Computed values

| formula | space group | system | functional | remark | result |
|---|---|---|---|---|---|
| orthorhombic CaCuIn₂ | Cmcm, No. 63 | at 0.5 gigapascals | HISS | - | density of states within about 0.2 eV of the Fermi energy 0.244 states/eV per atom |
| monoclinic La₃YIn₂Se₃S₃ | Cm, No. 8 | - | PBEsol | - | bulk modulus K 54 GPa |
| tetragonal GaAs (gallium(III) arsenide) | I4mm, No. 107 | - | PET-OMat-S (machine-learned potential) | - | lowest optical phonon frequency at Γ (imaginary shown as negative) 137.5 1/cm |
| L10 MnPd | P4/mmm | - | PBEsol+DMFT | - | largest paramagnetic-state d-shell local moment at long times 3.981 μ_B; largest instantaneous d-electron local moment 4.058 μ_B |
| rhombohedral RbRhS₂ | R-3m, No. 166 | - | r2SCAN | - | calculated E_g 1.3 eV |
| Ba3Sc4O9 | R-3 | - | HSE06 | - | calculated smallest direct gap 5.300 eV |
| tetragonal ZnIn₂SnN₄ | I-4, No. 82 | - | PET-OMAD-S (machine-learned potential) | - | bulk modulus K 136 GPa |
| orthorhombic RuSi (ruthenium monosilicide) | Immm, No. 71 | - | r2SCAN | - | atomic volume 13 Å³/atom |
| monoclinic ordered MgS₀.₇₅Te₀.₂₅ | Cm, No. 8 | - | vdW-DF-cx | doubtful | direction-averaged hole mass m_h (harmonic mean) 0.655 mₑ |
| tetragonal BaMgZnGa₂ | I-4m2, No. 119 | - | r2SCAN | without LO-TO splitting | maximum zone-center phonon frequency (no LO-TO splitting) 229 1/cm |
| monoclinic ScIn₂AlO₆ | C2/m, No. 12 | - | PBEsol | - | E_f -2.4 eV per atom |
| tetragonal LaEuPo₂ | P4/mmm, No. 123 | - | PBEsol | - | atomic volume 35 Å³/atom |